Computed values

| Crystal | Case | Method | Remark | IP [eV] |
|---|---|---|---|---|
| PtSSe | sheet | LDA | - | 6.08 |
| ZrSn3S8 | 2D form, uniaxial strain εyy = +1.5%, y in-plane and ⊥ shortest lattice vector | LDA | - | 6.76 |
| GaSbSe2Te | 2D form, biaxial in-plane strain ε = +1.5% | HSE06@PBE | doubtful | 5.61 |
| Sb2Te3 | 2D form, biaxial in-plane strain ε = -1% | PBE+D3(BJ) | - | 4.75 |
| Sb2SeTe2 | sheet, -0.75% uniaxial strain along a shortest lattice vector | r2SCAN | doubtful | 5.07 |
| InGaSSe | sheet, +4.8% uniaxial strain in its plane, at right angles to a shortest lattice vector, other dimensions held | PBE | doubtful | 6.11 |
| GaTe | 2D form, biaxial in-plane strain ε = +2% | r2SCAN+rVV10 | - | 5.47 |
| GeSe | 2D form, biaxial in-plane strain ε = +0.8% | HSE06@PBE | - | 4.54 |